{"compound": "Ca3SnO5", "space_group": "P21/c", "system": "no spin", "method": "r²SCAN", "crystallographic density Dx [g/cc]": 4.38, "E_coh [eV per atom]": 5.41}
{"compound": "La(TeO2)(SO4)", "space_group": "P-421m", "method": "r2SCAN+rVV10", "remark": "the magnetic order is undecided", "net spin moment [μB per atom]": 0.11}